r2SCAN+rVV10 run on SiF4 adsorbed on α-quartz SiO2(0001) with 9.7 geminal silanols per nm², coverage 0.70 per nm², intact finished: shortest nonbonded distance from adsorbate Si to surface O = 3.00 Å, largest change in Si-F bond length on adsorption = 0.009 Å